First-principles data

When the gas-phase conversion of IrF6 to IrClF5 via protonolysis by HCl with release of HF is calculated with CCSD(T)//ωB97X-D3(BJ) (remark: the same calculation in ωB97M-V missed its lab check on activation energies; one step's saddle wasn't found in DFT; strong spin-orbit coupling is left out; its basis overbinds saddles with such heavy atoms, so the barrier is probably too low), the transition-state enthalpy at 298 K (relative to the separated reactants, quartet path, step 2 of 2) is 113.3 kJ/mol. When the gas-phase reaction HfI4 + HOSiH2OSiH2OH → Hf(OSiH2OSiH2OH)I3 + HI (path: proton relay through the neighboring OH; second reactant: a molecular model of a pair of neighbouring silanols; surface modeled: silica) is calculated with PW6B95-D3(BJ)//ωB97X-D3(BJ) (remark: not checked against measurements; the direct proton transfer may be lower), the enthalpy of the singlet transition state for step 2 of 2 relative to the separated reactants at 298 K is -54.6 kJ mol⁻¹. We ran ωB97M-V//ωB97X-D3(BJ) on the gas-phase reaction MoO2Br2 + Si(OSiH3)3 → MoO2Br + SiBr(OSiH3)3 (second reactant: a molecular model of an E′ centre, which is a threefold Si with an unpaired electron; surface modeled: silica) (remark: not checked against measurements; part of the path wasn't followed, so the barrier may be higher) and found that its transition-state enthalpy at 298 K (relative to the separated reactants, doublet path) is -10.9 kJ/mol. When the gas-phase reaction HCl + Si(NH2)4 → NH3 + SiCl(NH2)3 (second reactant: a molecular model of an amino group; surface modeled: silicon nitride) is calculated with PBE0-D3(BJ)//ωB97X-D3(BJ) (remark: not checked against measurements), the enthalpy of the singlet transition state for step 1 of 2 relative to the separated reactants at 298 K is -53.6 kJ mol⁻¹. When the gas-phase oxidative addition of Si2H6 to Co(CO)2(NO) to form Co(SiH3)2(CO)2(NO) is calculated with ωB97M-V//ωB97X-D3(BJ) (remark: this method missed its lab check on activation energies; spin-contaminated), the enthalpy of the singlet transition state for step 2 of 2 relative to the separated reactants at 298 K is -3.8 kJ mol⁻¹. We ran PBE0-D3(BJ)//ωB97X-D3(BJ) on the gas-phase ligand exchange Mo(CH2CHCH2)Cp(CO)2 + Zn(C2H5)2 → Mo(C2H5)Cp(CO)2 + Zn(CH2CHCH2)(C2H5) (remark: not checked against measurements) and found that its enthalpy of the singlet transition state for step 2 of 2 relative to the separated reactants at 298 K is 112.7 kJ mol⁻¹. We ran ωB97M-V//ωB97X-D3(BJ) on the formation of MoH(BH2O)Cl3 from MoOCl3 and BH3 via gas-phase addition (remark: not checked against measurements; part of the path wasn't followed, so the barrier may be higher) and found that its transition-state enthalpy at 298 K (relative to the separated reactants, doublet path, step 2 of 2) is -20.8 kJ/mol. When the gas-phase oxidative addition Ru(CH2CHCH2)2 + SiH2Cl2 → RuH(CH2CHCH2)2(SiHCl2) is calculated with ωB97M-V//ωB97X-D3(BJ) (remark: this method missed its lab check on activation energies), the enthalpy of the singlet transition state for step 2 of 2 relative to the separated reactants at 298 K is -149.1 kJ mol⁻¹. We ran ωB97M-V//ωB97X-D3(BJ) on the gas-phase silylation Ir(CH2CHCH2)(CO)3 + SiH4 → Ir(SiH3)(CO)3 + CH3CHCH2 (remark: not checked against measurements; part of the path wasn't followed, so the barrier may be higher; one step's saddle wasn't found in DFT) and found that its enthalpy of the singlet transition state for step 2 of 2 relative to the separated reactants at 298 K is 55.1 kJ mol⁻¹. When the gas-phase silylation Rh(acac)(cod) + SiH4 → Rh(SiH3)(cod) + Hacac (Hacac: acetylacetone (enol), acac: acetylacetonate, cod: 1,5-cyclooctadiene) is calculated with ωB97M-V//ωB97X-D3(BJ) (remark: not checked against measurements), the enthalpy of the singlet transition state for step 1 of 2 relative to the separated reactants at 298 K is 28.3 kJ mol⁻¹. When gas-phase ligand exchange between SiCl4 and AlH3 to form SiHCl3 and AlH2Cl is calculated with r²SCAN-D4//ωB97X-D3(BJ) (remark: not checked against measurements), the enthalpy of the singlet transition state for step 1 of 2 relative to the separated reactants at 298 K is -1.8 kJ mol⁻¹. We ran r²SCAN-D4//ωB97X-D3(BJ) on gas-phase ligand exchange between VOCl3 and BH3 to form VH(O)Cl2 and BH2Cl (remark: not checked against measurements) and found that its enthalpy of the singlet transition state for step 2 of 2 relative to the separated reactants at 298 K is -28.6 kJ mol⁻¹. When the formation of Mo(HCOO)(OH)F2 from MoO2F2 and HCHO via gas-phase addition is calculated with r²SCAN-D4//ωB97X-D3(BJ) (remark: not checked against measurements), the enthalpy of the singlet transition state for step 1 of 2 relative to the separated reactants at 298 K is 21.5 kJ mol⁻¹. When gas-phase ligand exchange between MoF6 and AlH(CH3)2 to form MoHF5 and Al(CH3)2F is calculated with r²SCAN-D4//ωB97X-D3(BJ) (remark: not checked against measurements), the enthalpy of the singlet transition state for step 1 of 2 relative to the separated reactants at 298 K is -14.5 kJ mol⁻¹. We ran PW6B95-D3(BJ)//ωB97X-D3(BJ) on the gas-phase silylation WH2Cp2 + SiH4 → WH2(SiH3)Cp + CpH (remark: not checked against measurements; strong spin-orbit coupling is left out) and found that its enthalpy of the singlet transition state for step 2 of 2 relative to the separated reactants at 298 K is 155.7 kJ mol⁻¹. When gas-phase ligand exchange between WCl6 and AlH3 to form WHCl5 and AlH2Cl is calculated with PW6B95-D3(BJ)//ωB97X-D3(BJ) (remark: not checked against measurements; part of the path wasn't followed, so the barrier may be higher), the ΔH‡ (298 K, singlet, vs. separated reactants) is 5.5 kJ mol⁻¹. We ran r²SCAN-D4//ωB97X-D3(BJ) on the gas-phase oxygen atom transfer (OAT) reaction of VOCl3 with CO forming VCl3 and CO2 (remark: the same calculation in ωB97M-V missed its lab check on activation energies; spin-contaminated; part of the path wasn't followed, so the barrier may be higher) and found that its ΔH‡ (298 K, singlet, vs. separated reactants) is 110.4 kJ mol⁻¹. When the gas-phase ligand exchange Ir(EtCp)(chd) + AlH3 → IrH(chd) + AlH2(EtCp) (chd: 1,3-cyclohexadiene) is calculated with PW6B95-D3(BJ)//ωB97X-D3(BJ) (remark: not checked against measurements), the enthalpy of the singlet transition state for step 1 of 2 relative to the separated reactants at 298 K is 28.8 kJ mol⁻¹. When the gas-phase ligand exchange Rh(CH2CHCH2)3 + AlH(CH3)2 → RhH(CH2CHCH2)2 + Al(CH2CHCH2)(CH3)2 is calculated with ωB97M-V//ωB97X-D3(BJ) (remark: not checked against measurements), the enthalpy of the singlet transition state for step 2 of 2 relative to the separated reactants at 298 K is -41.0 kJ mol⁻¹. When the gas-phase reaction Al(CH3CH(CH3)O)(CH3)2 + Si(NH2)(OSiH3)3 → Al(CH3)2(NH2) + Si(OSiH3)3(OCH(CH3)2) (second reactant: a molecular model of an amino group on oxide; surface modeled: silicon oxynitride) is calculated with PBE0-D3(BJ)//ωB97X-D3(BJ) (remark: not checked against measurements), the enthalpy of the singlet transition state for step 1 of 2 relative to the separated reactants at 298 K is -97.5 kJ mol⁻¹. When the gas-phase ligand exchange Pt(acac)2 + SiH2Cl2 → Pt(acac)Cl + SiH2ClOC(CH3)(CHC(CH3)(O)) (acac: acetylacetonate) is calculated with r²SCAN-D4//ωB97X-D3(BJ) (remark: not checked against measurements), the enthalpy of the singlet transition state for step 2 of 2 relative to the separated reactants at 298 K is 88.1 kJ mol⁻¹. We ran r²SCAN-D4//ωB97X-D3(BJ) on the gas-phase protolysis WCl5 + N2H4 → W(NH2NH)Cl4 + HCl (remark: the same calculation in ωB97M-V missed its lab check on activation energies; a lower saddle may exist; a far lower saddle may exist; strong spin-orbit coupling is left out) and found that its transition-state enthalpy at 298 K (relative to the separated reactants, doublet path, step 2 of 2) is -59.4 kJ/mol. When the gas-phase oxygen transfer Co(CO)3 + N2O → CoO(CO)3 + N2 is calculated with ωB97M-V//ωB97X-D3(BJ) (remark: this method missed its lab check on activation energies; spin-contaminated), the transition-state enthalpy at 298 K (relative to the separated reactants, doublet path, step 2 of 2) is 68.6 kJ/mol. When the gas-phase abstraction NiCl2 + CH3 → NiCl + CH3Cl is calculated with CCSD(T)//ωB97X-D3(BJ) (remark: the same calculation in ωB97M-V missed its lab check on activation energies; its basis overbinds saddles with such heavy atoms, so the barrier is probably too low), the transition-state enthalpy at 298 K (relative to the separated reactants, doublet path, step 1 of 2) is -43.7 kJ/mol.